Simulation summary

| Compound | Case | Functional | Remark | Bonded Al–H distance [Å] | Bonded Al–C distance [Å] | Shortest Al(adsorbate)–O(surface) bond length [Å] | Longest adsorbate–surface Al–O bond [Å] | Height along the surface normal, measured from the adsorbate-free slab's topmost heavy atom [Å] |
|---|---|---|---|---|---|---|---|---|
| α-cristobalite SiO2(101) with 4.9 Q³ silanols/nm² | Al atom (in C2H6Al; bonded to H and C, and to 2 O of the surface) of the adsorbed product of the step O-AlEt2* → O-AlHEt* + CH2=CH2 (earlier: AlEt3 monomer binds at O-H and loses Et as C2H6), surface concentration Γ = 0.61 nm⁻² | r²SCAN+rVV10 | the product may have lower forms | 1.61 | 1.96 | 1.74 | 1.99 | 0.9 |